Relaxed structures from a DFT study of interstitial O near the interface of amorphous HfO2 on amorphous InGaZn4O7

They can include metastable forms and reference structures, such as a clean host or a free molecule. Learned potentials proposed many of the starting structures, and made any amorphous part.

A periodic cell (Ga11Hf40In11O158Zn44, charge +1, net moment 1 μB), relaxed in r2SCAN:
264
Lattice="11 0 0 0 11 0 0 0 26.5684" pbc="T T T"
O 4.425 8.623 0.129
O 10.962 7.126 0.566
O 2.971 6.492 0.684
In 1.427 2.554 0.859
O 6.772 8.979 0.947
O 9.724 9.498 0.893
Zn 0.125 10.819 1.048
Zn 7.359 7.127 1.132
O 1.912 10.018 1.216
O 6.178 5.578 1.335
Zn 2.884 8.396 1.447
O 5.187 0.008 1.505
Zn 5.936 1.801 1.454
O 1.289 4.511 1.497
In 8.002 10.502 1.629
O 10.831 1.584 2.03
Zn 4.427 6.031 2.005
Zn 3.325 0.093 2.091
Zn 10.159 7.922 2.197
O 7.784 1.45 2.317
O 2.599 1.866 2.472
O 5.348 3.274 2.521
Zn 5.532 9.152 2.532
O 8.87 4.137 2.686
Zn 6.895 4.375 2.722
Ga 9.278 2.377 2.797
O 8.415 7.273 2.798
O 4.214 7.826 2.881
Zn 1.456 5.201 3.247
O 3.447 5.431 3.626
O 7.033 9.972 3.597
Zn 0.967 1.857 3.726
In 3.711 3.224 3.739
O 0.095 6.529 3.656
O 10.253 9.2 3.912
O 3.958 10.599 3.959
In 9.018 5.728 4.135
Zn 5.756 0.248 4.382
O 1.701 3.542 4.447
O 9.942 1.891 4.526
Zn 8.206 8.738 4.518
O 7.056 4.891 4.629
Ga 3.59 7.055 4.632
O 2.17 8.378 4.552
Zn 10.139 10.956 4.747
Ga 0.387 7.975 4.776
O 5.018 2.083 5.013
O 1.257 0.318 5.088
Ga 2.729 10.054 5.154
Zn 6.361 3.372 5.511
O 8.25 7.207 5.681
O 5.038 7.403 5.71
Zn 1.028 4.706 5.932
O 10.028 4.974 5.863
Zn 9.545 3.083 6.124
Zn 6.501 6.155 6.114
O 8.867 10.375 6.098
O 2.37 6.118 6.249
O 5.984 10.866 6.375
Ga 1.164 1.372 6.645
O 0.072 7.947 6.578
O 7.754 2.424 6.731
Zn 4.656 1.333 6.763
Zn 5.347 8.999 6.758
Ga 7.673 0.507 6.931
O 0.443 3.018 6.933
O 5.324 4.51 6.884
O 3.287 9.517 6.865
In 9.442 6.586 7.333
O 2.835 1.149 7.389
Zn 10.19 9.575 7.389
Zn 3.683 5.31 7.484
Zn 1.97 7.674 7.554
O 0.059 0.328 7.693
O 7.599 5.538 7.974
In 6.544 3.672 8.444
O 6.335 8.36 8.355
O 5.205 2.028 8.507
Ga 2.653 10.477 8.455
O 7.691 0.275 8.742
Zn 0.618 3.889 8.744
O 10.677 5.586 8.719
O 3.474 6.917 8.837
O 9.393 8.39 8.762
O 1.436 9.112 8.815
O 2.584 4.167 8.875
Zn 3.291 2.378 9.222
Ga 0.211 0.931 9.442
Zn 4.619 8.372 9.459
Zn 5.737 0.535 9.595
In 6.714 6.476 9.615
O 4.177 10.265 9.585
O 2.019 0.787 9.816
O 10.659 2.598 9.834
In 7.71 9.348 9.818
O 5.324 4.906 10.035
In 10.954 8.944 10.323
Zn 8.239 1.365 10.415
O 7.331 3.129 10.417
In 3.271 5.528 10.444
Ga 10.254 5.938 10.448
O 10.085 10.862 10.372
O 8.407 6.142 10.88
O 6.034 8.012 10.866
O 4.017 2.129 11.06
O 0.535 7.104 11.08
O 6.878 10.98 11.078
Zn 5.534 3.363 11.389
In 3.305 0.012 11.52
O 8.933 8.855 11.529
Zn 8.4 4.283 11.625
O 10.391 4.56 11.677
Zn 10.747 2.64 11.809
O 1.559 9.819 11.917
O 2.282 4.607 12.066
O 3.685 6.911 12.084
Zn 2.063 7.992 12.181
Zn 9.423 10.626 12.242
O 9.048 1.584 12.259
Zn 2.668 2.67 12.442
Zn 8.29 7.365 12.584
Ga 5.147 7.951 12.574
O 4.667 9.742 12.585
Zn 6.337 10.778 12.919
Zn 0.595 5.46 12.988
O 0.957 1.854 13.057
O 5.12 4.025 13.196
O 6.508 7.002 13.43
O 3.665 0.955 13.463
O 8.169 4.089 13.549
Zn 3.456 5.121 13.624
O 6.462 1.616 13.734
Zn 1.032 10.924 13.704
Ga 8.196 2.252 13.808
O 1.368 7.144 13.775
O 10.209 9.959 13.887
Zn 6.485 5.062 14.029
O 9.495 6.623 13.951
O 7.122 9.559 14.243
Zn 10.698 8.085 14.29
O 2.903 3.232 14.42
O 10.987 4.329 14.491
Zn 4.053 10.28 14.587
Hf 4.748 2.261 14.677
O 4.481 8.209 14.721
O 2.166 9.755 14.885
O 9.249 1.469 15.093
Hf 1.087 2.762 15.142
Hf 8.701 10.322 15.303
Hf 9.31 5.127 15.369
O 3.079 5.781 15.449
Hf 2.554 7.737 15.4
Hf 6.483 7.822 15.505
O 0.942 0.876 15.646
O 7.295 5.901 15.644
O 4.714 0.7 16.022
O 5.131 3.794 16.048
O 0.582 8.066 16.147
O 8.428 8.371 16.096
O 8.046 3.682 16.164
O 7.434 0.47 16.428
O 10.11 10.117 16.715
O 10.437 3.336 16.803
Hf 1.244 10.252 16.826
O 2.074 3.233 16.893
O 5.345 6.542 17.012
O 5.844 9.093 16.985
Hf 8.676 1.961 17.134
Hf 3.482 4.675 17.118
O 9.762 6.033 17.15
O 2.861 8.73 17.199
Hf 6.637 4.72 17.384
Hf 10 8.068 17.413
Hf 5.807 0.064 17.623
O 2.006 0.567 18.106
O 10.702 3.81 18.165
Hf 4.454 7.923 18.181
O 7.329 2.915 18.341
O 10.175 1.221 18.364
O 2.99 6.211 18.381
Hf 1.075 2.208 18.549
O 4.947 4.272 18.536
O 0.267 9.399 18.651
O 7.693 5.883 18.82
O 7.585 0.353 18.883
O 8.726 8.675 18.925
O 4.731 9.876 18.957
O 5.124 1.494 19.199
O 2.376 3.746 19.344
Hf 9.592 5.262 19.284
O 0.293 6.836 19.393
Hf 9.417 10.622 19.534
O 5.629 7.436 19.834
Hf 4.244 3.223 20.111
Hf 1.885 5.643 20.118
Hf 7.274 1.998 20.257
O 8.738 3.64 20.341
Hf 7.654 7.672 20.287
Hf 1.073 8.746 20.35
O 0.701 1.958 20.549
O 2.424 10.279 20.596
Hf 4.387 10.954 20.559
O 2.759 7.566 20.669
O 9.015 1.117 20.848
O 10.989 4.668 20.774
O 9.007 6.418 21.012
O 5.978 3.401 21.12
O 10.913 10.332 21.063
O 3.391 1.639 21.231
O 3.656 5.047 21.219
O 8.38 9.527 21.28
O 6.231 0.499 21.376
Hf 10.074 2.732 21.562
Hf 4.71 7.357 21.668
Hf 1.631 0.673 21.881
O 4.745 9.437 21.9
O 0.015 7.989 22.076
O 6.737 7.98 22.156
O 1.447 5.928 22.355
Hf 10.287 5.897 22.529
O 5.829 5.876 22.648
O 7.948 2.554 22.72
Hf 6.65 10.031 22.672
Hf 9.933 9.836 22.847
O 10.883 1.161 22.967
O 1.836 3.264 23.009
Hf 6.581 4.045 22.968
O 1.674 9.745 23.084
O 10.383 3.929 23.211
Hf 3.031 4.716 23.167
O 3.62 7.252 23.389
O 8.325 5.416 23.547
Hf 1.601 7.731 23.464
O 4.684 3.481 23.637
O 8.331 10.852 23.576
O 8.906 8.2 23.749
O 2.378 0.991 23.847
Hf 7.142 7.082 24.094
O 5.782 0.625 24.215
Hf 0.618 2.465 24.488
O 0.018 6.714 24.497
O 6.129 8.899 24.501
Hf 7.789 1.451 24.659
Hf 4.073 1.866 24.802
O 10.791 9.68 24.77
Zn 9.185 4.092 24.875
O 2.523 5.642 24.907
O 7.183 3.52 25.029
O 9.566 2.147 25.129
Hf 1.871 10.416 25.121
O 5.638 6.109 25.256
O 2.171 8.377 25.306
Hf 3.94 7.146 25.503
O 2.499 2.879 25.655
Hf 9.879 8.097 25.657
O 3.737 0.039 25.756
O 0.064 4.087 25.752
O 8.19 7.048 25.926
O 0.805 0.919 26.052
Hf 5.613 10.17 26.065
O 7.347 0.354 26.321
Zn 5.956 4.455 26.296
O 5.252 2.628 26.351
Hf 1.125 5.668 26.422

A periodic cell (Ga11Hf40In11O158Zn44), relaxed in r2SCAN:
264
Lattice="11 0 0 0 11 0 0 0 26.5684" pbc="T T T"
O 4.366 8.579 0.18
O 10.965 7.118 0.543
O 2.95 6.463 0.663
In 1.527 2.472 0.858
O 9.723 9.475 0.877
O 6.733 8.919 0.993
Zn 0.175 10.759 1.046
Zn 7.343 7.069 1.12
O 6.177 5.498 1.286
Zn 5.91 1.752 1.497
O 1.315 4.442 1.464
Zn 2.852 8.335 1.513
O 1.843 9.924 1.571
O 5.163 10.951 1.566
In 7.999 10.415 1.694
O 10.885 1.554 2.01
Zn 4.443 5.986 1.984
Zn 3.321 0.017 2.193
Zn 10.164 7.901 2.193
O 7.823 1.381 2.348
O 2.654 1.833 2.494
O 5.411 3.219 2.606
Zn 5.532 9.093 2.609
O 8.907 4.088 2.683
Zn 6.937 4.345 2.697
O 8.44 7.199 2.748
Ga 9.318 2.326 2.783
O 4.227 7.751 2.906
Zn 1.474 5.143 3.218
O 3.459 5.382 3.611
O 0.131 6.493 3.629
O 7.048 9.918 3.645
Zn 0.997 1.82 3.72
In 3.75 3.199 3.772
O 10.253 9.159 3.918
O 4.014 10.536 4.027
In 9.038 5.707 4.122
Zn 5.796 0.238 4.406
O 1.722 3.508 4.442
O 9.991 1.854 4.52
O 7.089 4.867 4.622
O 2.197 8.337 4.586
Ga 3.606 6.992 4.653
Zn 8.246 8.781 4.653
Ga 0.409 7.936 4.756
Zn 10.191 10.922 4.758
O 5.043 2.043 5.048
O 1.283 0.278 5.1
Ga 2.753 10.009 5.187
Zn 6.395 3.34 5.487
O 8.276 7.176 5.685
O 5.064 7.363 5.72
O 10.057 4.956 5.849
Zn 1.058 4.694 5.918
Zn 9.583 3.062 6.112
Zn 6.528 6.118 6.107
O 8.904 10.322 6.102
O 2.421 6.087 6.24
O 6.03 10.827 6.389
Ga 1.182 1.364 6.641
O 0.093 7.893 6.557
O 7.793 2.392 6.713
Zn 4.696 1.285 6.788
Zn 5.379 8.964 6.761
Ga 7.718 0.476 6.935
O 0.489 3.023 6.927
O 5.339 4.477 6.874
O 3.332 9.469 6.89
In 9.467 6.562 7.342
O 2.857 1.107 7.358
Zn 10.305 9.552 7.41
Zn 3.714 5.29 7.515
Zn 2.013 7.678 7.527
O 10.997 0.393 7.669
O 7.612 5.514 7.958
In 6.56 3.649 8.433
O 6.365 8.346 8.367
O 5.218 2.008 8.518
Ga 2.676 10.473 8.452
O 7.696 0.27 8.743
Zn 0.647 3.881 8.741
O 10.676 5.552 8.736
O 1.358 9.173 8.683
O 3.473 6.936 8.847
O 9.416 8.384 8.755
O 2.608 4.177 8.89
Zn 3.305 2.384 9.231
Ga 0.218 0.93 9.436
Zn 4.657 8.365 9.477
Zn 5.756 0.546 9.649
In 6.736 6.457 9.6
O 4.189 10.251 9.589
O 2.036 0.805 9.78
O 10.69 2.606 9.844
In 7.75 9.354 9.813
O 5.317 4.911 10.025
In 10.983 8.951 10.308
Zn 8.292 1.347 10.41
O 7.347 3.114 10.4
O 10.065 10.886 10.368
In 3.251 5.57 10.473
Ga 10.32 5.925 10.483
O 8.447 6.119 10.848
O 6.053 7.965 10.878
O 4.048 2.104 11.045
O 0.616 7.104 11.015
O 6.929 10.973 11.097
Zn 5.538 3.365 11.369
O 8.976 8.883 11.533
In 3.332 10.974 11.519
Zn 8.422 4.26 11.602
O 10.416 4.542 11.725
O 1.504 9.817 11.692
Zn 10.782 2.614 11.813
O 2.296 4.554 12.062
O 3.666 6.924 12.152
O 9.072 1.6 12.259
Zn 2.014 8.034 12.329
Zn 9.453 10.637 12.303
Zn 2.701 2.622 12.462
Zn 8.276 7.371 12.482
O 4.785 9.763 12.54
Ga 5.151 7.957 12.607
Zn 6.414 10.799 12.964
O 0.967 1.782 13.057
Zn 0.631 5.308 13.081
O 5.134 4.05 13.169
O 3.739 0.957 13.418
O 6.573 7.078 13.436
O 8.155 4.1 13.53
Zn 3.462 5.106 13.602
Zn 1.079 10.77 13.594
O 6.48 1.652 13.727
Ga 8.216 2.256 13.805
O 9.479 6.639 13.823
O 1.238 6.996 13.825
Zn 6.479 5.123 13.981
O 10.207 9.985 13.991
O 2.404 9.361 14.06
Zn 10.635 8.092 14.296
O 2.915 3.189 14.429
O 7.189 9.72 14.439
Zn 4.1 10.288 14.543
O 10.972 4.138 14.622
Hf 4.769 2.289 14.671
O 4.638 8.245 14.767
O 9.222 1.413 15.064
Hf 1.106 2.509 15.157
Hf 9.332 5.21 15.226
Hf 2.561 7.837 15.284
O 1.469 0.477 15.426
O 3.151 5.882 15.357
Hf 6.576 7.886 15.536
Hf 8.785 10.371 15.531
O 7.304 5.926 15.613
O 4.777 0.704 15.981
O 5.165 3.859 16.013
O 0.602 8.359 16.083
O 8.626 8.385 16.134
O 8.262 3.757 16.188
O 7.612 0.55 16.771
O 10.947 2.027 16.789
O 2.096 3.43 16.839
O 9.869 6.03 16.965
O 5.338 6.604 16.99
O 2.93 9.016 16.954
Hf 3.509 4.873 17.061
O 5.956 9.115 17.077
Hf 1.271 10.379 17.095
Hf 8.954 2.16 17.181
Hf 6.658 4.764 17.321
O 10.06 10.343 17.268
Hf 10.225 7.922 17.519
Hf 5.815 0.073 17.635
Hf 4.415 8.027 18.111
O 1.819 0.795 18.296
O 7.287 3.006 18.28
O 2.949 6.447 18.312
O 10.238 3.661 18.398
Hf 1.005 2.607 18.451
O 4.937 4.418 18.49
O 0.618 9.12 18.732
O 7.636 5.937 18.758
O 8.787 8.494 18.903
O 4.513 9.983 18.899
O 9.213 1.411 19.172
O 5.146 1.607 19.159
O 0.112 6.622 19.153
O 2.328 4.016 19.309
Hf 9.486 5.209 19.309
O 7.184 10.968 19.263
Hf 9.153 10.442 19.467
O 5.511 7.495 19.798
Hf 7.207 1.993 20.035
Hf 4.246 3.425 20.073
Hf 1.731 5.809 20.125
Hf 7.553 7.668 20.255
Hf 4.381 0.105 20.526
O 0.625 2.163 20.493
O 8.553 3.747 20.572
Hf 1.139 9.082 20.605
O 2.391 10.594 20.694
O 2.615 7.656 20.779
O 10.867 4.811 20.882
O 10.631 10.464 20.974
O 3.409 1.881 21.123
O 5.985 3.394 21.085
O 8.849 6.467 21.059
O 3.631 5.142 21.238
O 8.259 9.559 21.252
O 6.058 0.641 21.53
Hf 10.076 2.887 21.553
O 8.489 1.483 21.687
Hf 4.643 7.371 21.659
O 4.663 9.477 21.822
Hf 1.659 1.08 21.87
O 10.947 7.971 22.022
O 6.633 8.009 22.169
O 1.405 5.902 22.368
O 5.794 5.854 22.619
Hf 10.121 5.987 22.578
Hf 6.487 10.091 22.706
O 7.977 2.306 22.798
Hf 9.851 9.81 22.829
O 1.745 3.163 22.915
Hf 6.534 4.063 22.91
O 1.488 9.701 22.92
O 10.889 1.258 22.969
Hf 2.936 4.654 23.144
O 10.306 3.967 23.256
O 3.599 7.264 23.383
Hf 1.562 7.686 23.427
O 8.239 5.417 23.525
O 4.636 3.479 23.613
O 2.56 0.912 23.725
O 8.91 8.105 23.684
O 8.249 10.741 23.676
Hf 7.078 7.085 24.074
O 5.745 0.565 24.304
O 0.006 6.735 24.499
O 6.01 8.862 24.535
Hf 0.476 2.511 24.552
O 10.74 9.684 24.736
Hf 7.774 1.351 24.821
Hf 4.109 1.856 24.877
O 7.167 3.429 24.863
Zn 9.091 4.1 24.93
O 2.479 5.641 24.87
Hf 1.841 10.439 24.922
O 9.542 2.062 25.225
O 5.599 6.072 25.238
O 2.189 8.446 25.221
Hf 3.918 7.144 25.487
O 2.388 2.894 25.552
Hf 9.86 8.096 25.655
O 3.644 0.017 25.814
O 10.939 4.137 25.763
O 8.161 7.069 25.896
O 0.844 0.863 26.02
Hf 5.527 10.127 26.147
Zn 5.914 4.36 26.228
O 7.29 0.285 26.427
O 5.148 2.573 26.414
Hf 1.104 5.635 26.424

A periodic cell (Ga11Hf40In11O158Zn44, charge -1, net moment 1 μB), relaxed in r2SCAN:
264
Lattice="11 0 0 0 11 0 0 0 26.5684" pbc="T T T"
O 4.329 8.568 0.132
O 10.913 7.122 0.52
O 2.889 6.442 0.672
In 1.432 2.473 0.89
O 9.679 9.492 0.855
O 6.7 8.959 0.97
Zn 7.315 7.115 1.121
Zn 0.12 10.765 1.076
O 6.149 5.554 1.356
Zn 5.884 1.758 1.455
O 1.164 4.45 1.461
Zn 2.828 8.341 1.472
O 1.815 9.93 1.519
In 7.953 10.476 1.626
O 5.108 10.956 1.565
Zn 4.395 6.026 1.987
O 10.823 1.547 2.057
Zn 3.273 0.033 2.194
Zn 10.137 7.912 2.164
O 7.779 1.408 2.368
O 2.595 1.843 2.516
O 5.394 3.212 2.616
Zn 5.492 9.134 2.577
O 8.873 4.109 2.706
Zn 6.899 4.361 2.73
Ga 9.269 2.345 2.82
O 8.406 7.25 2.782
O 4.188 7.791 2.901
Zn 1.435 5.164 3.196
O 3.416 5.407 3.608
O 0.098 6.522 3.638
O 7.012 9.947 3.621
Zn 0.956 1.84 3.756
In 3.718 3.21 3.762
O 10.231 9.188 3.904
O 3.967 10.58 4.045
In 9.021 5.721 4.134
Zn 5.764 0.251 4.411
O 1.69 3.537 4.442
Zn 8.204 8.729 4.519
O 9.948 1.879 4.553
O 7.071 4.887 4.649
Ga 3.573 7.021 4.649
O 2.168 8.365 4.59
Ga 0.38 7.972 4.76
Zn 10.138 10.938 4.764
O 1.246 0.295 5.122
O 5.005 2.069 5.068
Ga 2.721 10.032 5.21
Zn 6.359 3.361 5.502
O 8.264 7.204 5.679
O 5.038 7.384 5.712
Zn 1.037 4.712 5.922
O 10.038 4.976 5.865
Zn 9.556 3.085 6.141
Zn 6.514 6.151 6.126
O 8.882 10.364 6.127
O 2.392 6.111 6.247
O 5.996 10.851 6.404
O 0.086 7.952 6.57
Ga 1.166 1.371 6.668
O 7.76 2.417 6.742
Zn 4.669 1.311 6.81
Zn 5.348 8.979 6.772
O 0.469 3.032 6.938
O 5.327 4.505 6.891
O 3.287 9.479 6.915
Ga 7.686 0.495 6.954
In 9.457 6.605 7.341
O 2.838 1.115 7.392
Zn 10.236 9.585 7.429
Zn 3.695 5.319 7.505
Zn 1.982 7.703 7.56
O 0.029 0.375 7.718
O 7.614 5.543 7.971
In 6.547 3.674 8.441
O 6.342 8.354 8.359
Ga 2.667 10.482 8.499
O 5.204 2.021 8.551
Zn 0.648 3.907 8.749
O 10.721 5.611 8.706
O 7.684 0.275 8.767
O 3.473 6.942 8.839
O 9.406 8.396 8.769
O 1.393 9.159 8.81
O 2.614 4.174 8.896
Zn 3.311 2.389 9.274
Ga 0.234 0.966 9.468
Zn 4.649 8.371 9.501
In 6.759 6.475 9.636
O 4.195 10.269 9.617
Zn 5.765 0.537 9.652
O 2.046 0.819 9.835
O 10.675 2.636 9.838
In 7.717 9.345 9.836
O 5.342 4.92 10.034
Zn 8.263 1.387 10.432
O 7.35 3.149 10.388
Ga 10.319 5.968 10.443
In 10.962 8.992 10.386
O 10.097 10.914 10.397
In 3.297 5.566 10.459
O 8.471 6.152 10.871
O 6.078 8.01 10.874
O 4.047 2.138 11.119
O 0.593 7.142 11.068
O 6.931 10.995 11.133
Zn 5.578 3.384 11.405
O 8.968 8.881 11.509
In 3.367 0.032 11.578
Zn 8.469 4.27 11.59
O 10.464 4.595 11.67
Zn 10.755 2.661 11.834
O 1.623 9.839 11.912
O 2.323 4.653 12.073
O 3.745 6.962 12.064
Zn 2.116 8.017 12.215
O 9.031 1.682 12.274
Zn 9.355 10.708 12.258
Zn 2.658 2.702 12.44
Zn 8.419 7.389 12.595
Ga 5.206 7.963 12.638
O 4.786 9.762 12.565
O 0.991 1.852 13.019
Zn 0.614 5.498 13.026
Zn 6.431 10.8 13.021
O 5.196 4.058 13.196
O 6.643 7.074 13.427
O 3.733 0.874 13.55
O 8.232 4.145 13.494
Zn 3.522 5.088 13.624
Zn 1.042 10.87 13.702
O 6.501 1.65 13.791
O 1.407 7.17 13.783
O 10.208 9.987 13.784
Ga 8.234 2.319 13.918
Zn 6.573 5.132 13.954
O 9.604 6.676 13.985
O 2.95 3.208 14.371
Zn 10.792 8.153 14.449
O 7.299 9.644 14.37
O 0.015 4.317 14.493
Zn 4.059 10.168 14.556
Hf 4.769 2.262 14.71
O 4.62 8.224 14.725
O 2.188 9.592 14.875
O 9.341 1.392 15.053
Hf 1.091 2.735 15.172
Hf 9.387 5.162 15.376
O 3.29 5.764 15.416
Hf 8.947 10.301 15.447
O 1.095 0.794 15.513
Hf 2.517 7.612 15.488
Hf 6.629 7.91 15.53
O 7.381 5.933 15.602
O 8.132 3.613 15.982
O 4.718 0.786 16.13
O 5.227 3.813 16.071
O 10.766 9.417 16.121
O 8.548 8.329 16.264
O 0.783 7.168 16.372
O 7.431 0.617 16.464
O 10.728 2.969 16.834
O 2.173 3.374 16.799
Hf 1.491 10.356 16.88
O 5.451 6.608 16.994
O 5.953 9.179 17.015
Hf 8.94 2.063 17.157
Hf 3.581 4.743 17.171
O 2.93 8.851 17.199
Hf 6.698 4.801 17.262
O 9.664 5.772 17.325
O 9.312 10.966 17.371
Hf 10.262 7.895 17.514
Hf 5.846 0.164 17.678
O 1.863 0.891 18.086
Hf 4.563 8.013 18.137
O 7.88 3.454 18.409
O 3.099 6.364 18.375
Hf 0.989 2.572 18.491
O 5.092 4.315 18.532
O 0.327 9.592 18.523
O 10.066 1.749 18.931
O 7.528 6.102 18.854
O 4.734 9.965 18.941
O 8.898 8.688 19.014
O 7.49 0.568 19.068
O 5.14 1.584 19.232
O 2.526 3.92 19.154
Hf 9.121 4.937 19.312
O 0.447 7.128 19.305
Hf 9.344 10.758 19.519
O 5.591 7.569 19.848
O 0.058 4.42 19.851
Hf 1.812 5.751 19.993
Hf 4.267 3.284 20.089
Hf 7.684 7.697 20.251
Hf 1.046 8.867 20.302
O 2.439 10.38 20.516
O 0.968 2.043 20.556
Hf 7.242 2.001 20.617
Hf 4.388 10.99 20.573
O 8.611 3.643 20.782
O 2.639 7.629 20.843
O 9.037 6.353 20.939
O 10.883 10.421 20.99
O 8.986 1.095 21.135
O 5.913 3.522 21.171
O 3.55 5.104 21.198
O 3.493 1.697 21.299
O 8.313 9.575 21.299
Hf 10.269 2.682 21.417
O 6.165 0.476 21.48
Hf 4.659 7.348 21.652
Hf 1.708 0.738 21.872
O 4.676 9.434 21.915
O 10.938 8.101 22.032
O 1.185 5.873 22.215
O 6.709 7.97 22.169
O 5.728 5.895 22.663
Hf 10.03 6.093 22.711
Hf 9.842 9.923 22.734
Hf 6.554 9.985 22.748
O 7.44 2.346 22.82
O 10.9 1.171 22.903
O 1.674 3.234 22.965
O 10.243 4.028 22.971
O 1.719 9.761 22.992
Hf 6.425 4.06 23.118
Hf 2.854 4.705 23.094
Hf 1.571 7.748 23.31
O 3.54 7.167 23.362
O 8.179 5.413 23.575
O 8.927 8.017 23.642
O 4.507 3.517 23.699
O 8.23 10.742 23.7
O 2.348 1.013 23.861
Hf 7.033 7.074 24.108
O 5.646 0.548 24.319
Hf 0.522 2.431 24.498
O 0.019 6.759 24.491
O 6.03 8.865 24.538
Hf 7.673 1.445 24.694
O 10.738 9.683 24.658
Zn 9.096 4.049 24.824
Hf 4.011 1.882 24.918
O 2.425 5.599 24.873
O 9.51 2.067 24.996
Hf 1.803 10.402 25.007
O 7.139 3.52 25.094
O 2.13 8.383 25.199
O 5.559 6.071 25.275
Hf 3.841 7.099 25.48
O 2.327 2.894 25.648
O 10.916 4.123 25.635
Hf 9.849 8.122 25.609
O 3.591 0.015 25.842
O 8.138 7.125 25.911
O 0.755 0.852 26.064
Hf 5.485 10.16 26.116
Zn 5.873 4.378 26.347
O 7.198 0.391 26.404
Hf 1.034 5.617 26.382
O 5.026 2.604 26.454
